According to PBEsol, a (101) slab of AlY8 (No. 139) (film thickness 8.7 Å) has a work function Φ of 3.02 eV. According to HSE06, a (001) slab of PtCo5Mn6 (No. 71) (film thickness 18.2 Å) has a work function Φ of 3.98 eV. According to r2SCAN+SOC, the (100) surface of Sc3Pd7 (C2/m) (14.1 Å film) has a work function Φ of 3.65 eV. At the PBEsol level, a (101) slab of Sn2AlTi5 (No. 140) (film thickness 11.5 Å) shows a work function Φ of 3.92 eV. At the PBEsol level, a (11-20) film of ScMoC2 (about 8 Å thick (on the ordered crystal's own axes)) shows a work function Φ of 3.70 eV. At the r2SCAN+rVV10 level, a two-dimensional crystal of CoMnSe2 (No. 115) (1-layer) (remark: doubtful) shows a work function Φ of 5.28 eV. At the r2SCAN level, a thin film exposing the (010) face of InRuZr (t_film ≈ 12 Å, surface ∥ parent {001}_tet) shows a work function Φ of 3.97 eV. At the LDA level, a thin film exposing the (10-10) face of iron diboride (ca. 10 Å thick) shows a work function Φ of 4.99 eV. According to PBEsol, a thin film exposing the (111) face of Sn3Y (thickness ≈ 11 Å, Ga substituted for the outermost Sn) has a work function Φ of 3.78 eV. According to MS0, a (11-20) slab of InBaTeO6 (No. 149) (film thickness 8.2 Å) has a work function Φ of 7.12 eV. At the r2SCAN level, the (110) surface of Y3Pt2Ni (P4/mmm) (12.1 Å film) shows a work function Φ of 3.26 eV. According to HSE06, N_O in a sheet of Sn2CdO2Br2 (with 25% nitrogen) (remark: doubtful) has a work function Φ of 5.91 eV.